{"formula": "Pd at the Σ11 (113)[1-10] symmetric tilt grain boundary of fcc Ir", "case": "1 solute atom per 0.86 nm²", "xc": "r²SCAN", "remark": "not checked against measurements", "free-surface segregation energy from a substitutional site in bulk Ir (negative if bound) (solute at its most stable site on either fracture surface) [eV]": -0.99}
{"formula": "aqueous conversion of [Hf(C7H3NO4)(OH)2(H2O)2] (pentagonal bipyramidal, singlet, ligand bound by 2 carboxyl O and 1 ring N) to [Hf(C7H3NO4)(OH)2(H2O)3] (dodecahedral, singlet, ligand bound by 2 carboxyl O and 1 ring N)", "case": "balanced by liquid water; ligand, in any protonation state: dipicolinate", "xc": "ωB97M-V/SMD//B3LYP-D4 with no outer waters", "remark": "not checked against measurements", "standard Gibbs energy change at 25 °C [kJ/mol]": 19.4}
{"formula": "an O vacancy with added H near the interface of amorphous La2O3 on amorphous SiO2", "case": "3.1 Å into the amorphous La2O3 from interface 1", "xc": "r²SCAN", "remark": "one site in one model; a lower structure may be missing; the passivant doesn't stay bonded at the defect; includes a wider rearrangement of the stack; not checked against measurements", "passivation reaction energy (negative if exothermic) exchanging atoms with H2 molecules (Fermi level at mid-gap of amorphous La2O3) [eV]": -0.81}
{"formula": "oxygen interstitial (O_i) in low-density amorphous InGaZnO4, density 5.53 g/cc", "case": "averaged across sites", "xc": "HSE06 (relaxed in HSE06)", "remark": "a learned potential made the glass; not checked against measurements; it may sooner change its charge at most sites; a lower hop is often missed", "lowest single-hop barrier (charge 0, the O-O bond passes to another pair of O) [eV]": 1.55}
{"formula": "Si-doped cubic BN (F-43m) with 3.12% of the B sites substituted (2.7×10²¹ cm⁻³)", "case": "periodically repeated neutral dopants, lattice constants fixed at the undoped r2SCAN values, no SOC", "xc": "r²SCAN", "remark": "the same calculation in HSE06 missed its lab check", "computed change in the band gap on doping (between the host-like band edges) [eV]": -0.183}
{"formula": "CoSi (cobalt monosilicide)", "sg": "P213, No. 198", "case": "randomly distributed O interstitials, 12.0 per 100 host sites, ferromagnetic initial configuration, static lattice, directionally averaged", "xc": "r²SCAN + Kubo-Greenwood on PBEsol geometries", "remark": "not checked against measurements; unreliable and perhaps mostly an artifact, as the method gives even the perfect crystal a sizable resistivity; the host has few or slow carriers, so it may be off severalfold; functionals differ widely on it; some moments ended antiparallel, which may not be the lowest order; a cell changed shape, which a film might not allow; not fully relaxed; this functional tends to overestimate metals' moments", "residual resistivity of one spin channel alone (spin parallel to the starting moments) [μΩ cm]": 790, "residual resistivity of one spin channel alone (spin antiparallel to the starting moments) [μΩ cm]": 1600}
{"formula": "Mn-substituted β-Ga2O3 (C2/m, Mn on Ga sites, Mn/(Mn+Ga) = 4.17 at.%, 1.6×10²¹ cm⁻³)", "case": "periodic supercell, dopant charge state q = 0, site next to 6 O, undoped r2SCAN cell parameters, site point group m, SOC not included", "xc": "r²SCAN", "remark": "not checked against measurements; another form is close in energy, and other methods may prefer it; other states lie between the host-like edges", "computed change in the band gap on doping (between the host-like band edges) [eV]": 0.105}
{"formula": "dissociation of adsorbed N2H4 into 2 adsorbed NH2 on Mo(321) at an I precoverage of 6.3 nm⁻²", "case": "in-plane cell area 1.11 nm²", "xc": "harmonic transition-state theory on RPBE//rev-vdW-DF2", "remark": "the barrier may be too high, as the path starts above the reactants' lowest state", "log10 of the forward rate constant in s⁻¹ (200 °C)": 3.5, "log10 of the forward rate constant in s⁻¹ (300 °C)": 5.2, "log10 of the forward rate constant in s⁻¹ (400 °C)": 6.5, "log10 of the backward rate constant in s⁻¹ (300 °C, per site at unit coverages)": -18.3}
{"formula": "Pd2Si", "sg": "P-62m", "case": "Ni on Pd's site, the lowest of the inequivalent sites", "xc": "r²SCAN", "remark": "not checked against measurements", "solution energy (against bulk Ni and bulk Pd) [eV]": 0.34}
{"formula": "diamond cubic Si", "sg": "Fd-3m", "case": "Al on Si's site next to a vacancy of Si, in its lowest form at each charge", "xc": "HSE", "remark": "energies and stresses disagree on it", "relaxation volume (charge +1, Fermi level at the valence band top) [Å³]": -7.8, "relaxation volume (charge +1, Fermi level at the conduction band bottom) [Å³]": -10.6}
{"formula": "bare Ru(0001) surface", "case": "band of the umbrella of CH3 bonded to Ru and Si (2 modes per cell) at the reacting site after the step SiHMe3 → SiMe3* + H*, in-plane cell area of 1.0 nm²", "xc": "rev-vdW-DF2", "remark": "such values missed their lab check in r2SCAN+rVV10; the product may have lower forms", "harmonic wavenumber (intensity-weighted mean) [cm-1]": 1271}
{"formula": "Ti", "sg": "P63/mmc", "case": "Cl trapped at a vacancy, Cl next to 5 Ti, including the vacancy's formation, Cl taken from HCl with release of H2", "xc": "r²SCAN+rVV10 on rescaled r²SCAN geometries", "remark": "not checked against measurements", "solution energy (without zero-point energy) [eV]": 1.39, "solution energy (with zero-point energy from r2SCAN) [eV]": 1.39}